DFT results

Task: estimate the r2SCAN result for Y3Pd2Ga7 (space group R-3m).
Answer: density 7.307 g/cm³, mean nearest-neighbor separation 2.727 Å, lattice constant a 5.431 Å, lattice parameter c 25.83 Å and average distance from the Ga site to its first coordination shell 2.697 Å

Task: estimate the r2SCAN result for B5AlN4As2 (space group R3, No. 146).
Answer: density 4.135 g/cm³, mean nearest-neighbor separation 1.643 Å, lattice constant a 5.045 Å, lattice parameter c 15.68 Å and average distance from the As site to its first coordination shell 2.043 Å

Task: estimate the r2SCAN result for SnPbSSe (space group P2/m, No. 10).
Answer: density 6.712 g/cm³, mean nearest-neighbor separation 2.984 Å, lattice constant a 7.351 Å, b-axis length 4.242 Å, lattice parameter c 7.353 Å and angle between the a and c axes of the conventional cell 109.5 °

In experiments on AlBiO3 (perovskite, R3c), the density is 8.201 g/cm³ (from unit-cell volume).
Task: estimate the r2SCAN result for cubic perovskite AlBiO3 (space group Pm-3m, No. 221).
Answer: density 8.890 g/cm³, mean nearest-neighbor separation 2.034 Å, lattice constant a 3.757 Å and mean distance between the aluminum site and the 6 closest atoms 1.879 Å

Task: estimate the HSE06 result for AuBSe2 (space group I-42d).
Answer: density 8.061 g/cm³, mean nearest-neighbor separation 2.215 Å, lattice constant a 5.616 Å, lattice parameter c 9.554 Å and mean distance between the gold site and the 4 closest atoms 2.596 Å

Measurements on CdSe (P63mc) find a density of 5.74 g/cm³ (300 K).
Q: What does r2SCAN give for cadmium selenide (space group I-43m, No. 217)?
A: The density is 4.307 g/cm³, the mean nearest-neighbor separation is 2.572 Å, the lattice constant a is 8.389 Å and the mean distance between the cadmium site and the 4 closest atoms is 2.676 Å.

Q: What does r2SCAN give for AgCa2GaS4 (space group Pmn21)?
A: The density is 3.095 g/cm³, the mean nearest-neighbor separation is 2.422 Å, the lattice constant a is 8.446 Å, the b-axis length is 7.285 Å, the lattice parameter c is 6.732 Å and the mean distance between the calcium site and the 4 closest atoms is 2.718 Å.

Task: estimate the PBEsol result for LaCu4Sn2 (space group I4/mcm, No. 140).
Answer: density 8.420 g/cm³, mean nearest-neighbor separation 2.612 Å, lattice constant a 8.067 Å, lattice parameter c 7.643 Å and mean distance between the lanthanum site and the 18 closest atoms 3.440 Å

Task: estimate the PBEsol result for Ga2Ge2Te7 (space group C2/m, No. 12).
Answer: density 4.933 g/cm³, mean nearest-neighbor separation 2.655 Å, lattice constant a 7.978 Å, b-axis length 14.03 Å, lattice parameter c 7.167 Å and angle between the a and c axes of the conventional cell 98.77 °

Task: estimate the PBEsol result for HfCuF6 (space group P-3, No. 147).
Answer: density 5.338 g/cm³, mean nearest-neighbor separation 1.914 Å, lattice constant a 5.345 Å and lattice parameter c 13.43 Å

Task: estimate the PBEsol result for MnPd2PtNi4 (space group P4/mmm).
Answer: density 11.66 g/cm³, mean nearest-neighbor separation 2.577 Å, lattice constant a 3.719 Å, lattice parameter c 7.185 Å and mean distance between the palladium site and the 12 closest atoms 2.600 Å

Q: What does r2SCAN give for Ta5Mn4Ni (space group P4/mmm, No. 123)?
A: The density is 13.88 g/cm³, the mean nearest-neighbor separation is 2.633 Å and the lattice constant a is 3.051 Å.